First-principles data

Q: What does hybrid DFT (HSE06) give for Mg4BeSi5F30 (P1)?
A: The computed bandgap is 10.01 eV.

Q: What does DFT (r2SCAN) give for Co2Pd16Ge9 (Amm2) (remark: the magnetic order is undecided)?
A: The total magnetic moment per atom is 0.15 μ_B/atom.

Task: estimate the PBEsol+DMFT at 600 K with a fixed double counting, paramagnetic result for MnNTi (No. 129) (double counting: fixed, bands: pbesol, kelvin: 600).
Answer: paramagnetic DMFT band gap 0.0 eV, largest screened local moment along one axis from paramagnetic DMFT 2.14 μB and largest DMFT instantaneous local moment m$_{inst}$ along the spin quantisation axis 2.86 μB

Task: estimate the G0W0 from HSE06 result for Na4NbO5 (P-1) (start: HSE06).
Answer: G0W0 quasiparticle band gap with an HSE06 starting point 3.79 eV, minimum spin-conserving direct band gap (HSE06+G0W0) 3.85 eV, spin splitting of the conduction band edge (HSE06+G0W0) 3.48 eV and energy separation between spin-up and spin-down valence band maxima from one-shot GW on HSE06 0.13 eV

Task: estimate the r2SCAN+rVV10 result for CuMoS$_{6}$Te$_{2}$ (No. 1).
Answer: computed bandgap 0.00 eV

Task: estimate the hybrid DFT (HSE06) result for ordered Mg$_{0.5}$Zn$_{0.5}$Se (No. 122).
Answer: ΔE$_{f}$ -1.13 eV atom⁻¹

Task: estimate the r2SCAN+U result for rutile HfO2 (P42/mnm).
Answer: mass density 9.27 g/cm^3
As measured, HfO2 (tetragonal, P42/nmc) has a density of 10 g/cm³ (high-temperature form).

Task: estimate the r2SCAN+U result for AlInNi$_{2}$O$_{5}$ (No. 5).
Answer: mass density 5.99 g/cm^3 and ΔE vs. competing phases 45 meV atom⁻¹

Task: estimate the DFT (r2SCAN) result for As$_{2}$CaS$_{6}$Si (No. 2) (without spin polarization).
Answer: computed bandgap 2.09 eV

Task: estimate the DFT (r2SCAN) result for IrMn$_{4}$PtRh$_{2}$ (No. 139).
Answer: mass density 12.15 g/cm^3, ΔE vs. competing phases 19 meV atom⁻¹, energy of cohesion 5.08 eV atom⁻¹ and density of states at the Fermi level 0.93 per eV per atom

Task: estimate the r2SCAN+rVV10 result for Be$_{2}$MgTe$_{5}$Zn$_{2}$ (No. 4).
Answer: total magnetic moment per atom 0.00 μ_B/atom

Q: What does r2SCAN+rVV10 give for Zn3NiS5 (P21)?
A: The ΔE$_{f}$ is -0.76 eV atom⁻¹.

Q: What does r2SCAN+DMFT at 600 K give for ZnFe3N4 (P-43m) (double counting: following, bands: r2scan, kelvin: 600)?
A: The magnetic-ion contribution to the states at the poorer edge of the DMFT gap (0 if there is no gap or a wide band sets it) is 0.00 %.

Q: What does DFT (r2SCAN) give for Fe$_{2}$Ge$_{3}$Pd$_{3}$ (No. 193)?
A: The maximum local magnetic moment is 2.32 μB, the μ_0M_s is 0.00 T, the abs((N_↑ − N_↓)/(N_↑ + N_↓)) at E$_{F}$ is 0.00 % and the ferromagnetic stabilization energy relative to the lowest competing magnetic order is -137 meV per magnetic atom.

Q: What does r2SCAN+U give for Mg4VO5 (C2/c)?
A: The average volume per atom is 9.5 Å³/atom.

Task: estimate the DFT (r2SCAN) result for Ba$_{2}$Se$_{5}$V$_{2}$ (No. 2) (remark: the magnetic order is undecided).
Answer: maximum local magnetic moment 1.91 μB, μ_0M_s 0.17 T and ferromagnetic stabilization energy relative to the lowest competing magnetic order 0.0 meV per magnetic atom

Task: estimate the DFT (r2SCAN) result for NZr (No. 194).
Answer: mass density 7.23 g/cm^3, ΔE vs. competing phases -92 meV atom⁻¹, energy of cohesion 7.19 eV atom⁻¹ and density of states at the Fermi level 0.10 per eV per atom
When NZr (Fm-3m) is measured, the cohesive energy is 335 kcal/mol. When NZr (NaCl type, Fm-3m) is measured, the density is 7.349 g/cm³ (X-ray density).

Q: What does DFT (r2SCAN) give for AsCo$_{2}$Mn (No. 119)?
A: The computed bandgap is 0.00 eV.

Q: What does r2SCAN+rVV10 give for O$_{3}$STe$_{2}$ (No. 1)?
A: The computed direct band gap is 0.60 eV.

Q: What does r2SCAN+rVV10 give for YMg3AsP2 (Pnma)?
A: The total magnetic moment per atom is 0.00 μ_B/atom.

Task: estimate the DFT (r2SCAN) result for the (201) surface plane of MnPdZn (No. 123).
Answer: surface energy σ 1.49 J m-2

Q: What does r2SCAN+rVV10 give for CoSiTe$_{4}$ (No. 1) (without spin polarization)?
A: The ΔE$_{f}$ is -0.11 eV atom⁻¹.

Q: What does r2SCAN+U give for MnAlZrO5 (P-1)?
A: The ΔE$_{f}$ is -3.10 eV atom⁻¹.

Task: estimate the hybrid DFT (HSE06) result for O$_{4}$SiV$_{2}$ (No. 70).
Answer: computed direct band gap 3.31 eV